DFT results

1. tetragonal Sc4ZrAg5 intermetallic (space group P4/mmm): hybrid DFT (HSE06) formation energy -0.2 eV/atom
2. Ni3Pd2Al (space group C2/m): EAM (force field) volume per atom 13 Å3/atom